PBEsol gives In₂GaSb₂Bi (010) (space group #44) (4.6 Å thick layer) a VBM depth below vacuum of 4.54 eV.

rev-vdW-DF2 gives an isolated sheet of WO₂ (space group #194) (layer number N = 1) a VBM depth below vacuum of 6.69 eV.

PBE0@PBE gives an isolated sheet of ordered GaTe₀.₅Se₀.₅ (remark: doubtful) a VBM depth below vacuum of 5.78 eV.

PBE gives an isolated sheet of ZrSe₂ a VBM depth below vacuum of 5.62 eV.

PBEsol+D3(BJ) gives a (110) surface slab of CdTe (thickness: approx. 12 Å) a VBM depth below vacuum of 5.31 eV.

PBE predicts that the (10-10) surface of wurtzite ZnSe (space group P63mc) (3.5 Å film) has a VBM depth below vacuum of 5.76 eV. As measured, ZnSe (F-43m) has an ionisation energy of 6.7 eV (approximate).

PBEsol gives Cd₃Se₂Te (112̄0) (space group #156) (6.6 Å thick layer) a VBM depth below vacuum of 5.48 eV.

PBE+D3 predicts that CaCd₂As₂ (112̄0) (space group #164) (4.5 Å thick layer) has a VBM depth below vacuum of 4.73 eV.

PBE gives a (110) surface slab of InP (t ≈ 8 Å, outermost P atoms replaced with Sb) a VBM depth below vacuum of 4.08 eV.

HSE06+D3(BJ) predicts that ordered CdS₀.₅Se₀.₅ (112̄0) (space group #156) (4.3 Å thick layer) has a VBM depth below vacuum of 6.63 eV.

HSE06 predicts that alpha-quartz SiO₂ (0001) (space group #152) (12.7 Å thick layer) has a VBM depth below vacuum of 9.59 eV. When SiO2 (amorphous) is measured, the ionisation energy is 9.4 eV.

LDA predicts that an isolated sheet of BiSbSeTe₂ (space group #12) (2-layer stack) has a VBM depth below vacuum of 5.17 eV.

r2SCAN predicts that In₂GaSb₃ (100) (space group #44) (9.0 Å thick layer) has a VBM depth below vacuum of 4.76 eV.

PBEsol predicts that GaAlS₃ (010) (space group #9) (9.6 Å thick layer) has a VBM depth below vacuum of 6.38 eV.

PW91 gives rutile SnO₂ (100) (12.0 Å thick layer) a VBM depth below vacuum of 7.76 eV. In the lab, SnO2 (P42/mnm) shows an ionisation energy of 8.6 eV.

PBE predicts that YAl₃N₄ (112̄0) (space group #156) (8.2 Å thick layer) has a VBM depth below vacuum of 4.48 eV.

PBEsol gives beta-AlGaO₃ (100) (17.7 Å thick layer) a VBM depth below vacuum of 7.11 eV.

PBEsol predicts that wurtzite CdSe (112̄0) (space group #186) (4.3 Å thick layer) has a VBM depth below vacuum of 5.89 eV. When CdSe (P63mc) is measured, the ionisation energy is 6.65 eV.

SCAN predicts that a (110) surface slab of GaSb (t ≈ 11 Å, outermost Sb atoms replaced with Bi) has a VBM depth below vacuum of 4.31 eV.

r2SCAN predicts that the (010) surface of InAl2GaAs3Sb (space group Cm) (4.2 Å film) has a VBM depth below vacuum of 5.54 eV.

PBE+D3(BJ) gives ordered Ga₀.₅Al₀.₅N (112̄0) (space group #156) (7.9 Å thick layer) a VBM depth below vacuum of 5.67 eV.

RPBE predicts that YAlO₃ (112̄0) (space group #167) (10.6 Å thick layer) has a VBM depth below vacuum of 6.22 eV.

PBE predicts that hexagonal diamond Sn (0001) (space group #194) (7.7 Å layer with hydrogen surface passivation) has a VBM depth below vacuum of 4.67 eV.

PBEsol+D3(BJ) gives Ga₂AlAs₂Sb (010) (space group #44) (10.3 Å thick layer) a VBM depth below vacuum of 4.78 eV.